Q: What does HISS give for vacant O site near the boundary between non-crystalline La2O3 and non-crystalline SiO2 (z = 2.9 Å into a-La2O3 (z = 0 at interface 2), bonding neighbors: 4 La) (remark: one site in one model; includes a wider rearrangement of the stack; the carrier is trapped on other atoms nearby; not converged with the cell's size; a lower structure may be missing; the same calculation in HSE06 missed its lab check)?
A: The transition level above valence band of amorphous La2O3 (+2/+1) is 4.34 eV.

Task: estimate the HISS result for interstitial-type H defect near the boundary of non-crystalline La2O3 on non-crystalline HfO2 (6.3 Å inside a-La2O3 from interface 2, coordinated by 1 O (q = +1) or 4 La (q = -1)) (remark: one site in one model; its depth differs with its charge; the same calculation in HSE06 missed its lab check).
Answer: transition level above valence band of amorphous La2O3 (+1/-1) 3.68 eV